First-principles data

At the transition-state theory on rev-vdW-DF2//r2SCAN+rVV10 level, the reaction Mo(cht)(CO)3 → MoC10H8O3* (in which its C bonds to the surface's N; Mo(cht)(CO)3 = tricarbonyl(cycloheptatriene)molybdenum) on bare TiN(100) (1.16 nm² cell, gas at 10 Pa) (remark: this method missed its lab check on sticking probabilities; the adsorbed molecule has a nearly broken bond; with estimated vibrations) shows a log10 of the forward rate constant from the adsorbed state (s⁻¹) at 250 °C of 0.2.

At the transition-state theory on optB88-vdW//r2SCAN+rVV10 level, the reaction HfCl4 → HfCl3* + Cl* at a full inhibitor layer of acetylacetone (enol) (bound by Hacac + OH* → C5H7O2* + H2O; 2.5 per nm²) on native-oxide model for ruthenium consisting of a disordered RuO₂ layer on Ru(0001) with 3.8 OH per square nanometre (1.57 nm² cell, gas at 10 Pa) (remark: not checked against measurements; its electronic state is in doubt; one patch of a glass that a learned potential made; with estimated vibrations) shows a log10 of the forward rate constant from the adsorbed state (s⁻¹) at 250 °C of 3.5.

At the transition-state theory on rev-vdW-DF2//r2SCAN+rVV10 level, the reaction O-H* + Ru(EtCp)2 → O-Ru(EtCp)* + EtCpH (Ru(EtCp)2 = bis(ethylcyclopentadienyl)ruthenium) at a full inhibitor layer of butylphosphonic acid (bound by BuPO3H2 + OH* → PC4H10O3* + H2O; 4.5 per nm²), less one molecule per cell, on hydroxylated monoclinic ZrO₂(-111) facet bearing 4.5 bridging OH groups per square nanometer (1.33 nm² cell, gas at 10 Pa) (remark: not checked against measurements; from a constrained structure, not a true saddle; the reference layer relaxed to a lower form; with estimated vibrations) shows a log10 of the forward rate constant from the adsorbed state (s⁻¹) at 250 °C of -40.3.

According to transition-state theory on rev-vdW-DF2//r2SCAN+rVV10, the reaction O-H* + SiMe3(NMe2) → O-SiMe3* + HNMe2 (SiMe3(NMe2) = (dimethylamino)trimethylsilane) on GaN(0001) with 3/4 ML OH and 1/4 ML H₂O on the top-layer Ga atoms (1.05 nm² cell, gas at 10 Pa) (remark: this method missed its lab check on sticking probabilities; the polar slab has an unscreened field; the saddle may be that of another motion; the slab has a lower form; with estimated vibrations) has a log10 of the forward rate constant from the adsorbed state (s⁻¹) at 250 °C of -5.1.

At the transition-state theory on rev-vdW-DF2//r2SCAN+rVV10 level, the reaction HfI4 → HfI3* + I* at a full inhibitor layer of trimethoxy(propyl)silane (bound by Si(nPr)(OMe)3 → SiC6H15O3* + ½ H2; 1.9 per nm²) on clean Ru(0001) (1.57 nm² cell, gas at 10 Pa) (remark: not checked against measurements; from a constrained structure, not a true saddle; the inhibitors move aside, over an unknown barrier; the top may be a constrained point on the way into the layer; with estimated vibrations) shows a log10 of the forward rate constant from the adsorbed state (s⁻¹) at 250 °C of 11.8 and a lg of the reactive collision probability at the surface at 250 °C of -1.2.

At the transition-state theory on optB88-vdW//r2SCAN+rVV10 level, the reaction Hf(NMe2)4 → Hf(NMe2)3* + NMe2* (Hf(NMe2)4 = tetrakis(dimethylamido)hafnium) at a full inhibitor layer of 1,3-dimethylimidazol-2-ylidene (bound by IMe → C5H7N2* + ½ H2; 3.4 per nm²), less one molecule per cell, on bare Cu(111) (1.48 nm² cell, gas at 10 Pa) (remark: not checked against measurements; the inhibitors move aside, over an unknown barrier; with estimated vibrations) shows a log10 of the forward rate constant from the adsorbed state (s⁻¹) at 250 °C of -17.0.

At the transition-state theory on rev-vdW-DF2//r2SCAN+rVV10 level, the reaction MoO2Cl2 → MoO2Cl* + Cl* at a full inhibitor layer of acetic acid (bound by AcOH → C2H3O* + O* + ½ H2; 3.9 per nm²), less one molecule per cell, on clean Mo(110) (1.54 nm² cell, gas at 10 Pa) (remark: not checked against measurements; with estimated vibrations) shows a log10 of the forward rate constant from the adsorbed state (s⁻¹) at 400 °C of 9.6.

According to transition-state theory on rev-vdW-DF2//r2SCAN+rVV10, the reaction O-H* + Hf(MeCp)2Me(OMe) → O-Hf(MeCp)2(OMe)* + CH4 (Hf(MeCp)2Me(OMe) = methoxo(methyl)bis(methylcyclopentadienyl)hafnium) at a full inhibitor layer of butanethiol (bound by BuSH + OH* → C4H9S* + H2O; 3.3 per nm²) on amorphous HfO2 with 6.7 OH per nm² (1.19 nm² cell, gas at 10 Pa) (remark: not checked against measurements; a surface atom is drawn up, over an unknown barrier; an unconfirmed saddle; one patch of a glass that a learned potential made; with estimated vibrations) has a log10 of the forward rate constant from the adsorbed state (s⁻¹) at 250 °C of -15.2.